Calculated properties

According to DFT-PBEsol, Ta2MoSi6 (tantalum molybdenum silicide) (C222, #21) has a formation energy from the elements of -0.56 eV/atom.
According to DFT (LDA), Ru2CoPd intermetallic (P4/mmm, #123) (remark: doubtful: it includes the strain energy of another functional's geometry) has a formation energy from the elements of 0.23 eV/atom.
At the SevenNet-l3i5 (machine-learned potential) level, YSbTeSe (R3m, #160) shows a formation energy from the elements of -0.75 eV/atom.
At the DFT-PBE level, TiTaNb2Ru4 intermetallic (Amm2, #38) (remark: doubtful: it includes the strain energy of another functional's geometry) shows a formation energy from the elements of -0.36 eV/atom.
According to DFT-PBE, InBSeF4 (F-43m, #216) (remark: doubtful: it includes the strain energy of another functional's geometry) has a formation energy from the elements of -1.87 eV/atom.
According to DFT-PBE, Tm3Fe7C2 (P63/mmc) has a formation energy from the elements of -0.16 eV/atom.
According to DFT-PBEsol, Cu2Co2PAs (P4mm) has a formation energy from the elements of -0.09 eV/atom.
At the DFT-r2SCAN level, WZrSiN (R3m, #160) shows a formation energy from the elements of -0.44 eV/atom.
At the MACE-MPA-0 (machine-learned potential) level, Sc6FeTe2 (P-62m) shows a formation energy from the elements of -0.64 eV/atom.
At the DFT (LDA) level, GeZrO4 (Pmmn, #59) shows a formation energy from the elements of -2.69 eV/atom.
At the DFT-PBE level, Ni3Sb (Pmmn) (remark: doubtful: it includes the strain energy of another functional's geometry) shows a formation energy from the elements of -0.10 eV/atom. In the lab, it shows a formation enthalpy of -75.3 kJ/mol (δ).
According to DFT (LDA), La2PbSnO6 (lanthanum lead tin oxide) (R-3, #148) has a formation energy from the elements of -2.57 eV/atom.
At the DFT-PBEsol level, AsAlN2 (P3m1, #156) shows a formation energy from the elements of -0.27 eV/atom.
At the PET-OMAD-S (machine-learned potential) level, Hf4SiC (Imma) shows a formation energy from the elements of -0.38 eV/atom.
According to DFT (LDA), InAlN2 (P3m1) (remark: doubtful: it includes the strain energy of another functional's geometry) has a formation energy from the elements of -0.87 eV/atom.
At the DFT-PBE level, K4BiPO5 (Amm2) shows a formation energy from the elements of -1.47 eV/atom.